DFT results

| crystal | system | method | remark | ¹⁷O NMR quadrupolar coupling parameter C_Q [MHz] |
|---|---|---|---|---|
| low-density amorphous structure of InGaZnO4 at 5.53 grams per cubic centimetre | O atom (bonded to 1 In and 2 Ga at 1.88 to 2.18 Å), quenched structure 6, no defects | LAK on r2SCAN geometries | such values missed their lab check; a learned potential made the glass | 3.79 |